DFT results

* CoYGe2 [Cmcm]: r²SCAN shear modulus 45 GPa, Young's modulus 120 GPa